crystal & space group & case & functional & remark & mean electron effective mass [electron masses] \\
\hline
ordered Ba$_{1.5}$Sr$_{0.5}$ZrO$_{4}$ & No. 38 & [001] axis strained uniaxially by -1.5% & PBE & doubtful & 0.53 \\
Ca$_{5}$CdO$_{6}$ & No. 8 & - & PBEsol & - & 0.42 \\